DFT results

ordered In0.8Al0.2P0.4Sb0.6 (Imm2, No. 44), (010) surface plane, 6.6 Å slab by HSE06 → surface energy σ 0.56 J/m2
ordered Sn0.375Ge0.0625Si0.5625 (Cm, No. 8), neutral tin vacancy defect (site 1 of 6), 48-atom supercell by LDA → theoretical electronic gap between occupied and empty levels 0.000 eV
Ga4As2PBi (P-42m, No. 111) by r2SCAN → mean atomic volume 24.1 Å³/atom
Pd8InAl2 (P-1), neutral Pd vacancy (next to 3 Al, 1 In and 9 Pd), 33-atom cell, from the pure elements by PBEsol → formation enthalpy 1.54 eV
Pt3SSe3Te2 (Cm), neutral Te-on-Se antisite (site 1 of 3), 27-atom cell by r²SCAN+D3(BJ) → N(E) within ~0.4 eV of EF 0.232 states/eV per atom
Sn2Si5C (I-4, No. 82) by r2SCAN → hole conductivity effective mass (directional harmonic mean) 0.301 m₀, modulus of rigidity (Hill average) 65.24 GPa, E_Hill 159.4 GPa, elastic modulus C11 161.3 GPa, elastic modulus C12 59.58 GPa, elastic modulus C13 66.38 GPa
Zr2Nb3Fe (R-3m, No. 166) by r2SCAN → N(E) within ~0.4 eV of EF 0.851 states/eV per atom
Ca2PtAu (P4/mmm), (110) surface, 5.0 Å film by optB88-vdW (remark: doubtful: it includes the strain energy of another functional's geometry) → surface energy σ 0.85 J/m2
Ca5Ag4Zn (P4/mmm, No. 123), (101) surface plane, 7.2 Å slab by HSE06 (remark: doubtful: it includes the strain energy of another functional's geometry) → surface energy σ 0.70 J/m2
In2Ga2S3Se (Cm) by r²SCAN+D3(BJ) → mean atomic volume 24.7 Å³/atom
ScInS3 (Cmc21, No. 36), two-dimensional crystal, 1-layer-thick film by HSE06+D3 → theoretical lowest direct bandgap 3.146 eV
HfO2 (P42/nmc, No. 137), (100) surface plane, 3.6 Å slab by r2SCAN (remark: doubtful: the cells may differ in a second way, such as a distortion that only some of them made, so their differences needn't come from the stated change) → IP 6.43 eV
FeAsO4 (C2, No. 5), tin on the iron site, 1-in-4 replacement by PBEsol (remark: doubtful) → ΔE_sub -0.07 eV
Fe2RuB3 (R32, No. 155) by PET-OMat-S (machine-learned potential) → formation energy per atom -0.19 eV/atom
VRh8 (I4/mmm, No. 139) by WC → N(E) within ~0.2 eV of EF 1.114 states/eV per atom
TaCo2Al (Fm-3m, No. 225), lead on the aluminum site, 1-in-8 replacement by AM05 (remark: doubtful: it includes the strain energy of another functional's geometry) → ΔE_sub 2.80 eV